* Sr3Ga4O9 (space group P-1), face: (0 0 1): a search for surface states (r2SCAN) calculated total extent of surface states into the band gap 0.66 eV, calculated in-gap extent of occupied surface states above the bulk VBM 0.66 eV, calculated intrusion of empty surface bands into the bulk gap 0.00 eV
* Ta2Ba3O7 (space group I4/mmm): HSE06 heat of formation -2.88 eV atom⁻¹